Computed values

We ran HSE06 on r2SCAN geometries on an In atom (bonded to 6 O; 3.86 Å from the defect) at an O vacancy (charge 0; the missing O was bonded to 1 In and 3 Ga; nearest metals Ga at 1.8 Å, Ga at 2.3 Å, Ga at 2.3 Å, In at 2.4 Å and Ga at 3.6 Å) in amorphous-phase InGaZnO4 (remark: such values missed their lab check, which had only other elements; a learned potential made the glass; it may ionize in a larger cell) and found that its C_Q(¹¹⁵In) is -219 MHz.
We ran ωB97X-D3(BJ) on the gas-phase ligand exchange NbBr5 + Al(C2H5)3 → Nb(C2H5)Br4 + Al(C2H5)2Br and found that its reaction entropy ΔSr (298 K, 1 bar) is 8.0 J/(mol K) and its zero-point energy correction to the reaction enthalpy is 4.4 kJ/mol.
We ran DLPNO-CCSD(T)/CBS//B3LYP-D4 plus ωB97M-V/SMD solvation on the aqueous cleavage of the Si-H bond of Si(OSiH3)(SiH3)(OH)-H (a cluster model of silicon with oxygen) by F⁻ (extra explicit waters: 3, etchant: 1 M, mechanism: associative) (remark: this method missed its lab check) and found that its largest free energy barrier at 25 °C measured from the reactants or any preceding minimum is 77.5 kJ/mol and its decadic logarithm of the Eyring–Polanyi rate per bond in s⁻¹ at 25 °C with etchant at 1 mol dm⁻³ is -0.8.
We ran HSE06 on r2SCAN geometries on a Ga atom (bonded to 4 O; 3.79 Å from the defect) at interstitial H (charge -1; as H on metal; nearest metals Zn at 1.7 Å, Zn at 1.7 Å, In at 3.0 Å, In at 3.2 Å and Ga at 3.3 Å) in a-In–Ga–Zn–O with cation ratio In:Ga:Zn = 3:1:2 (remark: such values missed their lab check; a learned potential made the glass; the structure isn't a minimum in HSE06; usually not the lowest form at this charge; includes a lasting rearrangement of the glass) and found that its ⁷¹Ga C_Q is -13.8 MHz.
We ran LDA + Landauer transport on the Mo/Mo2O5/Mo trilayer of bcc Mo(110) and approximately 7 Å of Mo2O5 quenched from the melt (lowest-energy structure of 3 small-cell samples, stack written from bottom to top, close-packed directions parallel) (remark: the same calculation in r2SCAN missed its lab check on sharp joins of pure metals; a learned potential made the glass; the film has reacted with the leads; its magnetic state is unsure) and found that its areal resistance is 4.99 fΩ m², its average electron reflection coefficient is 85.8 % and its areal Landauer conductance is 0.1718 ×10¹⁵ S/m².
When the reaction CCCCC* → CCC* + C2* on Ru(0001) is calculated with r2SCAN+rVV10//rev-vdW-DF2 (remark: not checked against measurements), the energy change of the surface reaction, each species adsorbed on its own is -0.30 eV.
We ran rev-vdW-DF2 on the splitting of Ta(CH3)2Cl2* into Ta(CH3)Cl2* and CH3* on the TaSi2(10-12) surface with silicon as the outermost layer (remark: the saddle has no imaginary mode on a rigid slab; the saddle is mainly another motion than the bond's breaking) and found that its dTS(Ta-C), breaking bond is 2.53 Å, its net Bader charge of the adsorbate at the transition state is -0.64 e and its zero-point energy contribution to the forward activation barrier is 0.00 eV.
When the solute element Cd at the (100)-oriented free surface of Ni in #225 (substitutional Cd on a top-layer Ni site at the step foot of unreconstructed vicinal (9 -1 1), 11.0 Å wide terraces, one Cd every 7.3 Å along the [011] step direction) is calculated with r2SCAN+rVV10 on rescaled PBEsol geometries, the local magnetic moment on Cd is 0.0 Bohr magnetons.
We ran r2SCAN+rVV10//rev-vdW-DF2 on the reaction Al(CH3)I* → AlI* + CH3* on Cu(111) (remark: this method puts whole depositions too far uphill; a bond is so stretched that an adsorbate may be little more than its pieces) and found that its energy change of the surface reaction, each species adsorbed on its own is 0.90 eV.
When a surface Si atom (bonded to 4 Ni and Si, and to O of the adsorbate; 0.1 Å above the adsorbate-free surface's top heavy atom) beside intact adsorbed HCOOH on clean NiSi(010) surface (indexed in Pnma with b as the shortest axis) (adsorbed at an areal density of 0.89/nm²) is calculated with PBEsol ΔSCF on r2SCAN+rVV10 geometries (remark: its lab check passed, but had no case like this; the thin slab distorts; the surface is metastable, as it has a lower form), the Si 2p3/2 binding energy (referenced to the Fermi level, calibrated to one measured line) is 100.03 eV and the Si 2p3/2 binding energy shift relative to the substrate peak is 0.27 eV.
When a neutral Pd atom interacting with a neutral I atom in vacuum (lowest electronic state found, classical scattering, repulsive part of the potential, vs. center-of-mass energy) is calculated with scalar-relativistic CCSD(T) (remark: not checked against measurements), the diffusion cross section at 100 eV is 5.35 Å².
We ran r2SCAN on wurtzite GaN with Lu on 8.33% of the cation sites ((0001) film at 0% biaxial strain, one quasi-random Ga44Lu4N48 cell, single domain) (remark: the same calculation in r2SCAN+rVV10 missed its lab check) and found that its d33,eff of a clamped film along the film normal is 2.85 pm/V.
When a Cl atom (bonded to Si; Cl-Si 2.09 Å) of intact adsorbed Si2Cl6 on clean (001) face of TiSi2 in the C54 structure (adsorbed at an areal density of 0.64/nm²) is calculated with PBEsol ΔSCF on r2SCAN+rVV10 geometries (remark: its lab check passed, but had no case like this; the thin slab distorts; the surface is metastable, as it has a lower form; partly dissociated, with a bond stretched by over 18%; at best metastable, as a reacted form is lower; a bond of the surface opens), the Cl 2p3/2 binding energy (referenced to the Fermi level, calibrated to one measured line) is 199.05 eV.
When Cl on O's site in amorphous In2O3 (at an O site originally bonded to In at 2.04 Å, In at 2.05 Å, In at 2.10 Å, Fermi level at the conduction band minimum, against ½Cl2 and ½O2) is calculated with HISS (remark: a learned potential made the glass; not checked against measurements; one site in one model; may include the glass's own relaxation; includes a lasting rearrangement of the glass), the formation energy at charge +1 is 1.58 eV.
We ran transition-state theory on HSE06-D3(BJ)//r2SCAN+rVV10 with a CCSD(T) cluster correction on the etch step (*O)2SiF2 + NH3(g) → (*O)SiF2(NH2) + *OH (NH3 breaking the Si-O back bond) on low-quartz SiO2 (0001) surface covered with geminal silanols at 9.7 OH groups per nm² (lateral cell size: 1.44 nm²) (remark: r2SCAN+rVV10 missed its lab check on barriers; a higher saddle may lie on the way) and found that its log₁₀ of the barrier-crossing rate (s⁻¹ per free site) from the gas phase at 250 °C and 1 Torr is -10.1, its log₁₀ of the barrier-crossing rate (s⁻¹ per free site) from the gas phase at 600 °C and 1 Torr is -5.5, its base-10 logarithm of the first-order rate constant in s⁻¹ for reaction of the adsorbed reactant at 25 °C is -20.4, its base-10 logarithm of the first-order rate constant in s⁻¹ for reaction of the adsorbed reactant at 250 °C is -7.0 and its base-10 logarithm of the first-order rate constant in s⁻¹ for reaction of the adsorbed reactant at 600 °C is 0.1.
We ran PBEsol + non-self-consistent spin-orbit coupling on rescaled r2SCAN geometries on a freestanding 0.57-nm-diameter nanowire oriented along the [111] direction of IrAl in #221 (10 atoms per unit cell, composition Al5Ir5, T = 300 K, transport along the wire axis) (remark: not checked against measurements; very sensitive to the Fermi level) and found that its ballistic conductance Gb is 1.48 G₀, its conductance per unit cross-section in the ballistic limit is 0.443 ×10¹⁵ S/m², its per-area ballistic conductance ratio (G/A)/(G/A)_bulk is 1.43 and its conductivity ratio σ/σ_bulk assuming equal, constant relaxation times is 0.411.